DFT results

compound, space group, system, theory, result
La2YSe3, Immm, -, PBEsol, calculated band gap 0.00 eV
orthorhombic Al5P3As2, Imm2, "(1 0 0) surface, d_slab = 5.9 Å", HSEsol, ionization energy 5.96 eV
orthorhombic titanium orthosilicate, Pnc2, "Zr on the Ti site (ZrTi), substituted fraction x = 1/4", PBE, unit-cell parameter a 4.797 Å; b 4.483 Å; c 5.231 Å; average bond length at the dopant site (6 nearest neighbors) 2.091 Å; ΔV_atom/V_atom 2.715 %
trigonal Al2CS, P3m1, "(11-20) surface, d_slab = 3.4 Å", PBEsol, specific surface energy 1.05 J/m2
tetragonal lithium indate, I41/amd, "(1 0 0) surface, d_slab = 6.5 Å", PBE+rVV10L, conduction band minimum below the vacuum level 3.61 eV
rhombohedral Al4P3Sb, R3m, "Fe on the Al site (FeAl) (site 4 of 4), substituted fraction x = 1/16", r²SCAN, N(E) within ~0.4 eV of E_F 0.125 states/eV per atom; degree of spin polarisation around E_F -59.13 %; net spin magnetization integrated over the cell 4.451 Bohr magnetons; maximum spin magnetic moment on a single atom 3.413 Bohr magnetons
hexagonal nickel zinc oxide Ni3Zn2O8, P63mc, "neutral missing Zn atom (VZn) (6-fold site), 26 atoms per supercell", r²SCAN, net spin magnetization integrated over the cell 1.999 Bohr magnetons; maximum spin magnetic moment on a single atom 0.425 Bohr magnetons
orthorhombic V4Co2Ni2SiGe3, Fmm2, -, r²SCAN, calculated band gap 0.00 eV